Simulation summary

Calculations on the (In_Ga–Ca_Ga) defect complex in GaN (charge +1, spin 1, about Cs symmetry, nucleus: Ga with 4 N at 1.92 to 1.96 Å, 1.96 Å from the atom with the most spin, mean of 2 alike) with r²SCAN on HSE06 geometries yield an e²qQ/h for ⁶⁹Ga of 16.7 MHz and a Voronoi spin population of the atom of -0.007 electrons.
With rev-vdW-DF2, we obtain for H₂ on Co/Si-terminated CoSi(100) with 17.9 preadsorbed H atoms/nm² (1.17 nm² cell) (remark: this method missed its lab check on clean surfaces) a binding energy to the surface (negative if bound) of -0.07 eV.
Calculations on the second transition state in the aqueous cleavage of the Hf-O bond of Hf(OH)3-OTi(OH)3 (a cluster model of doped or mixed HfO2) by F⁻ (3 further explicit waters, etchant at 1 mol/L, a path on which the metal first binds the new group; at this point: Hf-O breaks) with B3LYP-D4/C-PCM yield a distance between the central Hf and the leaving O of 2.897 Å and an imaginary frequency (absolute value) of 89 1/cm.
Calculations on a single Sb adatom on bare tetragonal W2N(001), of the β-Mo2N type with rev-vdW-DF2 (remark: not checked against measurements; the surface is metastable, as it has a lower form) yield an Ead, free-atom reference (negative for exothermic adsorption) of -4.974 eV.